Computed values

## Y27Ge53 (space group C2)
LDA results
density: 6.29 g/cm³
energy above competing phases: 44 meV/atom
states at Fermi level: 0.27 per eV per atom